Formula	System	Functional	Remark	Result
bare (010) β-Ga$_{2}$O$_{3}$	Mo atom (bonded to 6 C, and to Ga of the surface) of intact adsorbed Mo(CO)6, 0.73 nm⁻² coverage	PBEsol ΔSCF on r2SCAN+rVV10 geometries	its lab check passed, but had no case like this; the surface is metastable, as it has a lower form; its calibration, in a metal, may not carry over; less sure for a transition metal in a compound	Mo 3d5/2 binding energy (referenced to the vacuum level of the adsorbate-free surface, calibrated to one measured line) 234.77 eV
clean Mo(110)	surface Mo atom (bonded to 10 Mo, and to C of the adsorbate; level with the adsorbate-free surface's top heavy atom) beside intact adsorbed Ru(EtCp)2, 0.89 nm⁻² coverage	RPBE ΔSCF on r2SCAN+rVV10 geometries	its lab check passed, but had no case like this; partly dissociated, with a bond stretched by over 18%	Mo 3d5/2 binding energy (referenced to the Fermi level, calibrated to one measured line) 227.69 eV; Mo 3d5/2 core-level shift with respect to the substrate line -0.21 eV
Mo(110)/m-HfO$_{2}$(010)/Mo(110) stack with 5.6 extra O atoms per nm²	Mo atom (bonded to 2 O at 2.06 to 2.09 Å and 9 Mo at 2.64 to 3.48 Å; bonded to the added O; in the electrode's outer plane) at interstitial O (1.5 Å outside the electrode's outer plane) in a stack	LAK ΔSCF on r2SCAN geometries	atoms' shifts narrowly missed their lab check; one small model of the interface	Mo 3d5/2 BE (vs. E$_{F}$, calibrated to one measured line) 228.29 eV; Mo 3d binding energy shift with respect to the average peak position within the electrode without the defect 0.10 eV
hydroxylated m-HfO$_{2}$($\bar{1}$11) slab with 2.3 singly coordinated and 2.3 bridge-bonded OH groups per nm² of surface	Mo atom (in Cl3HMoO; bonded to O and 3 Cl, and to 2 O of the surface) of the adsorbed product of the step O-MoCl4* + H2O → O-MoCl3(OH)* + HCl (earlier: MoCl5 binds at O-H and loses Cl as HCl), 0.76 nm⁻² coverage	PBEsol ΔSCF on r2SCAN+rVV10 geometries	its lab check passed, but had no case like this; its calibration, in a metal, may not carry over; the product may have lower forms; about the mean of a spin-split line; functionals disagree widely; less sure for a transition metal in a compound	Mo 3d5/2 binding energy (referenced to the vacuum level of the adsorbate-free surface, calibrated to one measured line) 236.46 eV
clean wz-ZnO(10$\bar{1}$0) surface	Mo atom (bonded to 2 O and 2 Cl, and to O of the surface) of intact adsorbed MoO2Cl2, 0.75 nm⁻² coverage	HSE06 ΔSCF on r2SCAN+rVV10 geometries	its lab check passed, but had no case like this; partly dissociated, with a bond stretched by over 18%; its calibration, in a metal, may not carry over; at best metastable, as a reacted form is lower; less sure, as electrons probably drifted into a level that the hole pulls down; functionals disagree widely; less sure for a transition metal in a compound	Mo 3d5/2 binding energy (referenced to the vacuum level of the adsorbate-free surface, calibrated to one measured line) 238.51 eV
W(110), with half a layer of O in threefold hollows (2×1)	Mo atom (in ClMoO2; bonded to 2 O and Cl, and to O and W of the surface) of the adsorbed product of the step MoO2Cl2 → MoO2Cl* + Cl*, coverage 0.88 per nm²	r2SCAN ΔSCF on r2SCAN+rVV10 geometries	its lab check passed, but had no case like this; its calibration, in a metal, may not carry over; the product may have lower forms; less sure for a transition metal in a compound	Mo 3d5/2 binding energy (referenced to the Fermi level, calibrated to one measured line) 229.48 eV